formula, symmetry, system, theory, result
PbHfSi2O7, C2, -, r2SCAN meta-GGA, nearest neighbours (Si–O) 1.62 Å; nearest neighbours (Hf–O) 2.04 Å; nearest neighbours (Pb–O) 2.39 Å
tetragonal Fe2RhIr, P4/mmm, -, r2SCAN meta-GGA, net moment 0.00 μB per atom
orthorhombic SrLuCuSe3, Cmcm, -, r2SCAN meta-GGA, energy above hull 0.0 meV/atom; cohesive energy 4.69 eV/atom; density 6.56 g/cm³
hexagonal SrZn3As3, P63/m, -, HSE06 hybrid DFT, calculated band gap 0.00 eV
monoclinic Sr4Cu2Al3, C2/m, -, r2SCAN meta-GGA, absorption of a small sphere in water (400 to 700 nm) 31 μm²/μm³; absorption of a small sphere in water (700 to 1350 nm) 6.2 μm²/μm³
orthorhombic sodium iron phosphate (NaFePO4), Pnma, -, r2SCAN+U, mean electron mass 11.00 electron masses
tetragonal Nb2MoIr, P4/mmm, -, r2SCAN meta-GGA, states at Fermi level with spin-orbit coupling 0.68 per eV per atom
monoclinic Ba3Ag2Sn2, C2/m, recoil-free γ-ray resonance absorption by tin-119, r2SCAN meta-GGA, isomer shift against CaSnO3 or SnO2 (Sn) 2.03 mm/s; quadrupole splitting (Sn) -1.14 mm/s; field gradient Vzz (Sn) 13.5 ×10²¹ V/m²; field gradient's asymmetry (Sn) 0.34